DFT results

B₃S₁₀Tl₃ (P1̄, No. 2) | r2SCAN | mean Bader basin volume V_Bader of Tl 31.6 Å³ | mean Bader basin volume V_Bader of B 3.5 Å³ | mean Bader basin volume V_Bader of S 25.4 Å³
Ag₄LaMg₂ (I4/mmm, No. 139) | r2SCAN | mean Bader basin volume V_Bader of La 22.9 Å³ | mean Bader basin volume V_Bader of Mg 7.1 Å³ | mean Bader basin volume V_Bader of Ag 27.2 Å³
Ba3TiTa4O15 (Pc) | r2SCAN | mean Bader basin volume V_Bader of Ba 22.3 Å³ | mean Bader basin volume V_Bader of Ti 7.1 Å³ | mean Bader basin volume V_Bader of Ta 9.0 Å³ | mean Bader basin volume V_Bader of O 13.7 Å³
AlLa₂Pd₃Sn₄ (P4̄m2, No. 115) | r2SCAN | mean Bader basin volume V_Bader of La 23.5 Å³ | mean Bader basin volume V_Bader of Pd 23.0 Å³ | mean Bader basin volume V_Bader of Al 12.8 Å³ | mean Bader basin volume V_Bader of Sn 25.0 Å³